DFT results

1. As2CSc4 [I4/mmm]: OFR2 electronic density of states near the Fermi level (within about 0.2 eV) 0.848 states/eV per atom